{"compound": "PdTi2S4", "space_group": "C2/m", "method": "r2SCAN meta-GGA", "enthalpy of formation [eV per atom]": -1.31}